Calculated properties

Formula & Space group & System & Method & Remark & Result \\
\hline
aqueous oxidation of the Si-Si bond of Si(OH)3-SiH2BH3⁻ (a cluster model of boron-doped silicon) by H2O2 & - & extra explicit H2O: 3, etchant: 1 mol/L, mechanism: one-step oxidation & ωB97M-V/SMD//B3LYP-D4 & this method missed its lab check & Gibbs free energy of activation ΔG‡ at 25 °C for the greatest climb from the reactants or any previously reached minimum 124.4 kJ/mol; base-10 logarithm of the per-bond Eyring rate in s⁻¹ at 25 °C and an etchant concentration of 1 mol L⁻¹ -9.0; log_10 of the second-order transition-state theory rate constant per bond in M⁻¹ s⁻¹ (25 °C, dilute limit) -9.0 \\
NiSi & Pnma & free-standing 0.84 nm thick (001) film, 12 atomic layers, both faces Si-terminated and cut 0.59 Å above the next Ni layer, 300 K, current along [100] & r²SCAN & not checked against measurements; magnetic here, unlike the bulk, perhaps spuriously; another spin state competes & width-normalised ballistic conductance for a chemical potential shift of +0.1 eV 5.04 G₀/nm \\
near-interface V_As–O defect at Al2O3 on the cation-terminated In0.5Ga0.5As(001) surface & - & 2.0 Å beneath interface 1 in In0.5Ga0.5As, upper cation-terminated (001) In0.5Ga0.5As–Al2O3 interface & r²SCAN & one site in one model; shallow levels aren't counted; includes a wider rearrangement of the stack & lowest-energy charge state over the entire In0.5Ga0.5As bandgap 1 e \\
a single Cu adatom on two layers of pseudomorphic Cu on Mo(110) & - & - & r2SCAN+rVV10 & the adatom is partly embedded, or the surface buckles under it; the added element's arrangement is assumed & shortest distance to an Cu atom at the most stable adsorption site 2.34 Å; height above the topmost atom of the clean surface at the most stable adsorption site -0.08 Å; Bader charge at the most stable site -0.06 e; Hirshfeld spin moment (absolute value) of the adsorbed atom at its global-minimum adsorption site 0.00 μ_B \\
low-density a-InGaZnO4 model with ρ = 5.24 g·cm⁻³ & - & Ga atom (neighbours O at 1.80, 1.84, 1.85 and 1.86 Å; nearest metal In at 2.97 Å; 4.5 Å from the defect) at an O vacancy holding one H (charge 0; as H on metal; the missing O was bonded to 2 Ga and 1 Zn; nearest metals Zn at 1.6 Å, Ga at 1.9 Å, Ga at 2.7 Å, Zn at 2.8 Å and Zn at 3.6 Å) & r²SCAN & not checked against measurements; a learned potential made the glass; this method's Ga and In couplings were 30 to 70% too small in two measured radicals; the isotropic part lacks core polarization; this form is never the stable one in HSE06 & isotropic hyperfine coupling a_iso of gallium-69 51.3 MHz; ⁶⁹Ga principal hyperfine coupling (smallest in magnitude) 48.8 MHz; ⁶⁹Ga HFC tensor principal value of intermediate magnitude 49.1 MHz; ⁶⁹Ga hyperfine coupling A_zz (largest-magnitude principal value) 56.0 MHz \\
Si0.5Ge0.5(100), dimers OH-terminated on Si and H-terminated on Ge, alternating sides along the row & - & band of the O-H stretch of weakly hydrogen-bonded OH bonded to Si (2 modes per cell) at the reacting site after the step O-H* + SiMe3(NMe2) → O-SiMe3* + HNMe2, cell area 1.2 nm² & rev-vdW-DF2 & not checked against measurements; one random arrangement of the alloy; the product may have lower forms & per-cell infrared absorption intensity for light polarized normal to the surface 34 km/mol \\
NH2/H-terminated AlN(10-10) (one NH2 on each top-layer Al, one H on each top-layer N) & - & Ti atom (in Cl3Ti; bonded to 3 Cl, and to 2 N of the surface) of the adsorbed product of the step N-H* + TiCl4 → N-TiCl3* + HCl, surface coverage 1.08 nm⁻² & HSE06 ΔSCF on r2SCAN+rVV10 geometries & not checked against measurements; the product may have lower forms; less sure for a transition metal in a compound & Ti 2p3/2 core-level shift with respect to Ti bound to 4 Cl atoms in gaseous TiCl4 -5.34 eV \\
amorphous In-Ga-Zn oxide (In:Ga:Zn = 1:2:1) & - & Zn atom (neighbours O at 1.94, 1.95, 1.96 and 2.06 Å; nearest metal Ga at 2.98 Å), defect-free, quenched sample 7 & r2SCAN ΔSCF & not checked against measurements; a learned potential made the glass & E_B(Zn 2p) − ⟨E_B(Zn 2p, defect-free film)⟩ -0.12 eV \\
HCOOH* → COOH* + H* on Ru(10-15) at a TMM precoverage of 2.2 nm⁻² & - & 1.35 nm² cell, tmm: trimethylenemethane & r2SCAN+rVV10//rev-vdW-DF2 & the same calculation in rev-vdW-DF2 missed its lab check on clean surfaces' barriers; the layer has a lower arrangement that the search missed; the barrier may be too high, as the path starts above the reactants' lowest state; counts from the reactant's rearranged layer; the top may be too high, as its layer is in a higher form than the reactant's; the search may have missed a lower arrangement of the layer; any barrier to entering the layer is left out & saddle-point energy with respect to the gaseous reactant -0.94 eV \\
a Si dangling bond (backed by three O) near the interface of SiO2 on Si0.75Ge0.25(110) strained to Si & - & 4.3 Å into the amorphous SiO2 from interface 2, total charge 0, reaction: Si• + HCl → Si-Cl + H & LC-ωPBE & one path at one site in one model; an end point may not be fully relaxed; a higher saddle may be missing; not checked against measurements & TS energy referenced to the separated reactants, neutral dangling bond and gas-phase HCl 1.95 eV \\
one Hf atom on free-standing monolayer 1H-MoSe2 with a vacancy of one Mo and all its six Se neighbours & - & - & RPBE on r2SCAN+rVV10 geometries & not checked against measurements; the empty opening is metastable; a trap on the path costs more to leave; leaving the opening costs more & energy barrier for passing through the monolayer from the landing site 0.29 eV \\
pristine palladium (111) substrate & - & O atom (bonded to 3 Pd of the surface) of reacted O3 (split into O2 (on Pd) and O (on Pd)), surface coverage 0.95 nm⁻² & PBEsol ΔSCF on r2SCAN+rVV10 geometries & not checked against measurements; other products may be lower & O 1s XPS BE shift (ref. O bonded to O in O3 gas, adsorbate-free surface WF added) -6.57 eV \\
stepwise complex formation reaction [InI(H2O)5]²⁺ + I⁻ ⇌ [InI2(H2O)4]⁺ + H2O in aqueous medium & - & - & ωB97M-V/C-PCM//B3LYP-D4 with no outer waters & the same calculation in ωB97M-V/SMD missed its lab check & log stability constant (log₁₀ K) at 25 °C 9.8 \\
bare Au(100) following chlorine adsorption, 5.9 × 10¹⁴ cm⁻² Cl added & - & 1.34 nm² surface cell & rev-vdW-DF2//r2SCAN+rVV10 & r2SCAN+rVV10 missed its lab check on level shifts & E_vac − E_F 6.31 eV; work function change upon surface modification 1.00 eV \\
alpha-Al2O3 & - & Ca replacing Al next to an interstitial Cu atom, charge state +1, total spin 1/2, approximate point group C1 & PBEsol on HSE06 geometries & - & spin population summed over all Al atoms 0.00 electrons; spin population summed over all Ca atoms 0.00 electrons; spin population summed over all Cu atoms 0.56 electrons; spin population summed over all O atoms 0.43 electrons \\
gaseous InMe2(SiCl3) & - & name: dimethyl(trichlorosilyl)indium & CCSD(T)//ωB97X-D3(BJ) & not checked against measurements & ionization energy without geometry relaxation 9.15 eV; adiabatic ionization energy 8.23 eV; vertical first electron affinity 0.67 eV; EA_ad 1.32 eV; anion vertical electron detachment energy (VEDE) 2.14 eV \\
ZrSi2 & Cmcm & free-standing 1.1 nm thick (001) film, 6 atomic layers, 300 K, current along [1-10] & PBEsol on rescaled r2SCAN geometries & not checked against measurements & width-normalised ballistic conductance for a chemical potential shift of -0.2 eV 5.24 G₀/nm; width-normalised ballistic conductance for a chemical potential shift of -0.1 eV 4.50 G₀/nm; width-normalised ballistic conductance for a chemical potential shift of +0.1 eV 3.94 G₀/nm; width-normalised ballistic conductance for a chemical potential shift of +0.2 eV 3.43 G₀/nm \\
reaction of adsorbed HCOOH with adsorbed F to give adsorbed HCOO and adsorbed HF on Rh(111) pre-covered with 9.9 F atoms per nm² & - & surface cell area 1.01 nm² & r2SCAN+rVV10//rev-vdW-DF2 & the same calculation in rev-vdW-DF2 missed its lab check on clean surfaces' barriers; an adsorbed state may be short-lived; only an estimate, as no saddle converged; the slab's lower magnetic state isn't used & activation barrier for the back reaction starting from separately adsorbed products 1.31 eV \\
AlOs & Pm-3m, #221 & Rh diffusion by exchange with a vacancy, on the Os sublattice, in a pair with one Os vacancy & PBEsol on r2SCAN geometries & not checked against measurements; activation energies built on it missed their lab check & 3D migration barrier 3.10 eV; highest transition-state energy among the impurity hops, referenced to the ground-state impurity–vacancy complex 2.57 eV \\
ordered Mg0.75Cd0.25Te & P-43m, #215 & Bi replacing Te, ordered alloy, at the chemical-potential limit that minimizes the defect formation energy, μ_Bi = 0 eV and μ_Te = -1.03 eV referenced to the elements & r2SCAN+rVV10 with HSE06 band edges & an unsure finite-size correction; not checked against measurements & charge-state +5 formation energy (E_F at the VB maximum) 1.35 eV \\
hydrogen-terminated germanium (111) with one Ge-H bond per top-layer atom & - & etch step (*Ge)GeF3 + HF(g) + NH3(g) → *GeH + GeF4(g) + NH3(g) (HF breaking the last Ge-Ge back bond, with NH3 as the proton's relay; once the site has reacted with 2 HF), 1.25 nm² surface cell & HSE06-D3(BJ)//r2SCAN+rVV10 & not checked against measurements & total adsorption energy of the two co-adsorbed reactants (negative for exothermic adsorption) -1.05 eV \\
a-Ga-Zn-O (cation ratio Ga:Zn = 1:5) & - & Zn atom (bonded to 4 O; 3.10 Å from the defect) at an O vacancy with one H 2.8 Å away (charge -1; as H on metal; the missing O was bonded to 1 Ga and 2 Zn; the metals nearest to the vacant site are Zn at 1.5 Å, Ga at 1.6 Å, Zn at 1.9 Å, Zn at 3.2 Å and Zn at 3.5 Å) & r²SCAN & such values missed their lab check; a learned potential made the glass; metals trap two of the electrons, and in HSE06 such forms are almost never as stable as charge +1 & ⁶⁷Zn quadrupole coupling constant (C_Q) -17.6 MHz; η_Q 0.67 \\
substrate-free TiO2 film (tetragonal rutile, P42/mnm) with (110) orientation and 6 layers of cations & - & 2 × 1 lateral supercell, no passivation, Nd_Ti ×2 and V_O ×1 per 38 Å² cell, dopants in the outermost cation plane & r2SCAN on r2SCAN+rVV10 geometries & the same calculation in r2SCAN+rVV10 missed its lab check & segregation energy relative to the film centre, negative if favourable -0.234 eV per Nd \\
Be and Hf co-doped wurtzite GaN (8.33% and 8.33% of cation sites, respectively) & - & unstressed single-domain crystal, disorder represented by a single Ga40Be4Hf4N48 quasirandom cell & r²SCAN & not checked against measurements & stiffness coefficient C11 334 GPa; stiffness coefficient C12 130 GPa; stiffness coefficient C13 105 GPa; stiffness coefficient C33 346 GPa; stiffness coefficient C44 90 GPa \\